Simulation summary

* CaMgAg (space group Cmcm, #63): r2SCAN average QTAIM charge of Ca 1.33 e, average QTAIM charge of Mg 1.02 e, average QTAIM charge of Ag -2.35 e
* BaMgZn₂F₈ (space group P1̄, #2): HSE06 calculated minimum vertical gap between the valence and conduction bands 7.24 eV, calculated band gap with SOC 6.81 eV
* HfTi₆Nb (space group Amm2, #38): r2SCAN absolute value of the spin moment μ_S at the Nb site (SOC included) 0.18 μB
* Li₂Pd (space group P6/mmm, #191): r2SCAN electronic density of states at the Fermi level N(E_F) 0.23 per eV per atom